{"compound": "Tb2CrTaO7", "space_group": "P4122", "method": "r2SCAN+U", "density [g/cm³]": 8.25, "energy above competing phases [meV/atom]": 29}
{"compound": "YAuH2", "space_group": "P4/nmm", "method": "DFT-PBEsol", "bulk modulus [GPa]": 104}
{"compound": "cubic perovskite MoBaO3", "method": "DFT (r2SCAN)", "magnetic moment [μB/atom]": 0.0}
{"compound": "Ga2LiAsSe2", "space_group": "I-4m2", "method": "DD-RSH-CAM with spin-orbit coupling", "calculated excess of the least direct gap over the band gap by DD-RSH-CAM [eV]": 0.00}
{"compound": "Lu2O2Se", "space_group": "P6_3/mmc", "system": "temperature: 300", "method": "r2SCAN+rVV10", "lattice thermal conductivity along c at 300 K by the Boltzmann equation in r2SCAN [W/(m K)]": 11.11}
{"compound": "Zn2Be5Cu2Ni5", "space_group": "Pmm2", "method": "DFT (r2SCAN)", "formation energy [eV/atom]": -0.3}
{"compound": "Zn4Cu2Li3", "space_group": "P-3m1", "system": "(01-11) facet", "method": "DFT (r2SCAN)", "work function [eV]": 3.0}
{"compound": "MgTeO4", "space_group": "I-4", "system": "no spin", "method": "DFT (r2SCAN)", "formation energy [eV/atom]": -1.5}